DFT results

We ran LDA on Pd substituting for Ni in Heusler MnNi2Sb (space group Fm-3m) (1 in 16) and found that its mean density of states in a window of roughly ±0.4 eV centred on EF is 0.590 states/eV per atom, its spin polarization ratio near the Fermi energy is -12.81 %, its net magnetic moment of the simulation cell (spin only) is 31.07 Bohr magnetons and its largest atomic spin magnetic moment is 3.422 Bohr magnetons.
When ordered Ta₀.₅Nb₀.₅N (space group P6̄) is calculated with r2SCAN, the mean density of states in a window of roughly ±0.4 eV centred on EF is 0.104 states/eV per atom.
We ran r2SCAN on Bi substituting for Ge (next to 2 C) in Ge3Si2C (space group Imm2) (16.7% Bi) and found that its mean density of states in a window of roughly ±0.4 eV centred on EF is 0.152 states/eV per atom.
We ran revTPSS on W_Ta in ordered Ta₀.₅Nb₀.₅Ru (space group P4/mmm) (doped with 25% tungsten and biaxially strained by -0.8% in the (001) plane) and found that its mean density of states in a window of roughly ±0.4 eV centred on EF is 0.845 states/eV per atom.
When MnP-type PdGe (space group Pnma) is calculated with PBE, the mean density of states in a window of roughly ±0.4 eV centred on EF is 0.268 states/eV per atom.
We ran revTPSS on Sb_Hf (site 2 of 4) in Hf₆CN₅ (space group P2/m) (16.7% Sb-doped) and found that its mean density of states in a window of roughly ±0.4 eV centred on EF is 0.270 states/eV per atom.
When TiCoGe (space group P-62m) is calculated with LDA, the mean density of states in a window of roughly ±0.4 eV centred on EF is 0.775 states/eV per atom and the largest atomic spin magnetic moment is 0.000 Bohr magnetons.
We ran PBEsol on Nᵢ× in InNa₃ (space group I4/mmm) (calculated in a cell of 32 atoms) and found that its mean density of states in a window of roughly ±0.4 eV centred on EF is 0.476 states/eV per atom.